According to r²SCAN, the (11-21) face of Au5Sr (space group P6/mmm) (SrAu4-terminated, with Au beneath) has a work function of 4.05 eV.

At the r2SCAN+rVV10 level, the (101) face of AgY5Te4 (space group I4/m) (Te-terminated, with Y and Te beneath) shows a work function of 3.90 eV.

According to r²SCAN, the (211) surface of YFe4P12 (space group Im-3) (ending in P over FeP2 (out of Fe2P2) and P) has a work function of 4.76 eV.

At the r²SCAN level, the (010) surface of Cu6Zn3Sn3Se4S8 (space group Cm) (ending in Cu2S2 (out of Cu6S6) over Zn3Sn3Se4S2) shows a work function of 5.44 eV.

According to r²SCAN, the (10-11) face of Fe3LaBa2O9 (space group P-3m1) (terminated by a half-occupied layer of FeO2, with BaO beneath) has a work function of 4.04 eV.

At the r²SCAN level, the (10-11) surface of Mg4Pd3Au (space group R-3m) (ending in Au over Mg) shows a work function of 4.09 eV.

At the r2SCAN+rVV10 level, the (100) face of Bi4HfScCa2 (space group P2/m) (Bi-terminated, with CaHf beneath) shows a work function of 4.74 eV.

According to r²SCAN, the (100) face of TaLi4O5 (space group I4/m) (LiO-terminated, with TaO beneath) has a work function of 6.08 eV.

According to r²SCAN, the (100) face of InIrFeTi (space group F-43m) (FeIr-terminated, with TiIn beneath) has a work function of 4.56 eV.

According to r²SCAN, the (001) surface of La2Pd4InGa3 (space group P-4m2) (ending in half a plane of Pd over InGa) has a work function of 4.22 eV.

At the r²SCAN level, the (100) surface of Pt4AlSi3 (space group Pm) (ending in Si over 2 Pt) shows a work function of 5.00 eV.

According to r²SCAN, the (001) face of Sn2ZnY (space group P4/nmm) (terminated by 2 Sn, with Y beneath) has a work function of 4.66 eV.

According to r²SCAN, the (001) face of CrGaPtO6 (space group P4_2nm) (CrO2-terminated, with PtO2 beneath) has a work function of 6.10 eV.

At the r²SCAN level, the (10-10) face of Al4SiC4 (space group P6_3mc) (Al3C2-terminated, with Al2Si2C4 beneath) shows a work function of 3.89 eV.

At the r²SCAN level, the (10-11) face of Sn3Pr5 (space group P6_3/mcm) (terminated by a half-occupied layer of Pr, with Sn, Pr, PrSn, Pr, Sn and 2 Pr beneath) shows a work function of 3.08 eV.

According to r²SCAN, the (10-10) face of AgSmSi (space group P-62m) (terminated by a half-occupied layer of AgSmSi, with Ag beneath) has a work function of 3.53 eV.

According to r²SCAN, the (112) face of AlGaAu2Y (space group P4/nmm) (AuGa-terminated, with Y2Au2Al2 beneath) has a work function of 4.17 eV.

At the r²SCAN level, the (100) surface of LuNi4Au (space group F-43m) (ending in half a plane of Au over 2 Ni) shows a work function of 4.73 eV.

At the r²SCAN level, the (001) surface of YMnSe3 (space group Pnma) (ending in Se over Y) shows a work function of 5.47 eV.

According to r²SCAN, the (001) face of Ru2Y2Si2C (space group C2/m) (terminated by a half-occupied layer of C, with Y beneath) has a work function of 3.25 eV.

According to r²SCAN, the (103) face of ThCr2Si2-type Rh2SrAs2 (Rh-terminated, with As beneath) has a work function of 3.90 eV.

According to r²SCAN, the (10-10) face of NiWP (space group P-62m) (W-terminated, with P beneath) has a work function of 4.37 eV.

According to r2SCAN+rVV10, the (10-1) face of Ti2CrS6 (space group C2/m) (S-terminated, with S, Cr and S beneath) has a work function of 6.18 eV.

According to r²SCAN, the (11-20) surface of ScNiSn (space group P-62m) (ending in 2 Sc over Sn) has a work function of 3.73 eV.

At the r²SCAN level, the (010) face of h-Al2Ti (Al-terminated, with Ti beneath) shows a work function of 4.32 eV.

According to r²SCAN, the (001) surface of HfCuSiAs (space group P4/nmm) (ending in As over Hf) has a work function of 5.21 eV.

According to r²SCAN, the (10-11) surface of NiAs-type TiAs (space group P63/mmc) (ending in half a plane of Ti over As) has a work function of 3.18 eV.

At the r2SCAN+rVV10 level, the (10-10) surface of La3P2Te (space group P-3m1) (ending in La (out of LaP) over P (out of LaP) and LaTe) shows a work function of 2.34 eV.

At the r²SCAN level, the (011) face of Fe3B4 (space group Immm) (Fe-terminated, with B beneath) shows a work function of 4.56 eV.

At the r²SCAN level, the (211) face of skutterudite Ru4CeP12 (terminated by a half-occupied layer of P, with P and CeRu2 beneath) shows a work function of 4.18 eV.

According to r²SCAN, the (011) face of V6Cu2O15 (space group P-1) (terminated by 2 O, with 2 Cu beneath) has a work function of 5.50 eV.

According to r2SCAN+rVV10, the (211) face of Bi4Au3Nd3 (space group I-43d) (Au-terminated, with Bi beneath) has a work function of 4.43 eV.